DFT results

Q: What does r²SCAN+rVV10 give for LaInTe$_{2}$ (R$\bar{3}$m)?
A: The shortest La–Te distance is 3.23 angstrom and the shortest In–Te distance is 3.41 angstrom.